Computed values

Formula; System; Theory; Remark; BE(Rh 3d5/2) relative to the Fermi edge with single-line experimental calibration [eV]; Rhodium 3d5/2 core-electron binding energy shift (ΔCEBE) from the same level in the substrate [eV]; Initial-state contribution to the substrate-referenced rhodium 3d5/2 binding-energy shift [eV]; Core-hole screening contribution to the Rh 3d5/2 BE shift relative to the substrate signal [eV]
bare Rh(111); "surface Rh atom (bonded to 9 Rh, and to Cl and Zr of the adsorbate; 0.1 Å above the adsorbate-free surface's top heavy atom; one of 3 alike) beside intact adsorbed ZrCl4, coverage 1.01 per nm²"; r²SCAN ΔSCF on r²SCAN+rVV10 geometries; its lab check passed, but had no case like this; 306.92; -0.30; -0.38; 0.08